DFT results

We ran HSE06 on r2SCAN+rVV10 geometries on a substrate-free Hf0.5Zr0.5O2 film with a thickness of 8 cation layers, cut parallel to the (001) plane of the polar Pca21 crystal (polar axis c, Hf and Zr in alternate planes, with 2 H2O taken up on each face and 1 × (H⁺ taken off on the positive face and H⁺ added on the negative face) per 26 Å² cell) (remark: this method missed its lab check; sensitive to the arrangement of H; the k-mesh can miss a band edge) and found that its ionisation energy I from bulk E_v at the surface with positive bound charge is 6.91 eV and its IP (bulk VBM, P⁻ surface) is 6.02 eV.